{"compound": "hydrogen-terminated silicon (110) surface with one H on each topmost atom", "system": "one impact of a neutral 25 eV Ar atom, vertical incidence, aimed 0.1 Å from the highest Si, line passing 0.91 Å from an H at z = +1.2 Å and 0.10 Å from an Si at z = 0 (z up from the top), slab 0 K, at the projectile's peak force", "method": "RPBE on r²SCAN geometries", "remark": "not checked against measurements; one trajectory, not a mean", "potential energy (relative to the slab at rest and the projectile far away) [eV]": 13.08}